Simulation summary

Ta2W3Mo4 (P-3m1)
functional: r2SCAN
magnetic moment: 0.0 μB/atom